Simulation summary

CuH2K (space group No. 12); GW (G0W0@PBEsol); theoretical bandgap: 2.4 eV
CaNi4Si6 (space group I-42m), (001) surface, 12.6 Å film; MS-PBEl; theoretical bandgap: 0.0 eV
CdHgS2 (10-10) surface (space group No. 166), 4.7 Å thick layer; PBEsol+D3(BJ); theoretical bandgap: 0.0 eV
CoPSe (100) surface (space group No. 29), 11.0 Å thick layer; HISS; theoretical bandgap: 1.4 eV
Li2Na2P2Sr (11-20) surface (space group No. 166), 6.6 Å thick layer; SCAN+rVV10; theoretical bandgap: 1.0 eV
I4SeTl2 (101) surface (space group No. 139), 11.7 Å thick layer; HSE06; theoretical bandgap: 2.2 eV
AgSbSe3 (100) surface (space group No. 12), 20.4 Å thick layer; HSE12s; theoretical bandgap: 0.0 eV
Au2CuSn3 (11-20) surface (space group No. 182), 11.1 Å thick layer; HSE06; theoretical bandgap: 0.0 eV
PtScY (10-10) surface (space group No. 189), 12.2 Å thick layer; HSE06; theoretical bandgap: 0.0 eV
Co4Ir4RhTi3 (space group No. 10); HSE12s (remark: doubtful: the cell isn't fully relaxed); theoretical bandgap: 0.0 eV
Co2Cu2Al (space group R-3m), (10-11) surface, 8.8 Å film; HSE06; theoretical bandgap: 0.0 eV
CoI3 (space group No. 12), 2D form, thickness of 3 layers; HSE06; theoretical bandgap: 1.7 eV
HgPbSr (11-20) surface (space group No. 186), 5.0 Å thick layer; r²SCAN; theoretical bandgap: 0.3 eV
TiCoPt2Al2 (space group Pm); HSEsol; theoretical bandgap: 0.0 eV
STi (100) surface (space group No. 109), 11.2 Å thick layer; WC (remark: doubtful: the gap is so narrow that the bands may be crossed or inverted); theoretical bandgap: 0.1 eV
ZrTaIr2 (space group P4/mmm); HLE17; theoretical bandgap: 0.0 eV